{"compound": "FeCo₅Ga₂", "space_group": "P4/mmm", "method": "r2SCAN meta-GGA", "formation energy [eV per atom]": -0.18}